Formula; Space group; Method; Remark; Result
NbRuCuAl; No. 216; SevenNet-l3i5 (machine-learned potential); -; "shear modulus (Hill average) 25.83 GPa; Young's modulus (Hill average) 74.61 GPa; Poisson's ratio (Hill average) 0.444"
ScNb3Zr2; No. 189; r2SCAN+SOC; -; volume 20.7 Å³ per atom
ordered InP0.75Sb0.25; No. 156; HSE06; -; volume 27.8 Å³ per atom
ordered AgGaSe1.5Te0.5; No. 160; rVV10; -; density of states within about 0.2 eV of the Fermi level 0.523 states/eV per atom
SrSbBiO6; No. 149; PBEsol; -; static dielectric constant 10.7
Zr2AuGa; No. 25; PBEsol; -; lowest optical phonon at the zone centre (negative if imaginary) 60.10 cm⁻¹
ordered Ir2NiAl0.5In2.5; No. 139; vdW-DF-cx; -; formation energy -0.12 eV per atom
Heusler MnRh2Ge; No. 225; optB86b-vdW; doubtful: it includes the strain energy of another functional's geometry; formation energy -0.39 eV per atom